Computed values

According to r2SCAN+rVV10, C10H8N2Se (P-1, no. 2) has a DOS effective mass md* of the conduction band of 2.8 m_0, an effective conduction band density of states (300 K) of 1.2e+20 per cm³, an energy difference between the first and second conduction bands of 0.11 eV, a hole effective mass mp* of 4.4 m_0, a hole density-of-states effective mass of 5.5 m_0 and an effective valence band density of states (300 K) of 3.2e+20 per cm³.
According to r2SCAN, Cs3ReH8 (I-42m, no. 121) has a DOS effective mass md* of the conduction band of 3.4 m_0, an effective conduction band density of states (300 K) of 1.5e+20 per cm³, an energy difference between the first and second conduction bands of 0.06 eV, a hole effective mass mp* of 10 m_0, a hole density-of-states effective mass of 7.8 m_0 and an effective valence band density of states (300 K) of 5.5e+20 per cm³.